First-principles data

compound & space group & system & theory & strain along the (001) plane normal [%] \\
\hline
La2Hf2O5Se2 & I4/mmm & +0.75% biaxial strain in the (001) plane & r²SCAN & -0.775 \\